{"formula": "calcite-type InBO3", "sg": "R-3c", "case": "at 600 K", "xc": "r2SCAN", "third- to second-order force ratio F3/F2 in percent at classical thermal displacements": 19, "percentage of the inverse lifetime of heat-carrying phonons due to four-phonon collisions": 10, "percentage of lattice thermal conductivity from wave-like tunnelling": 5}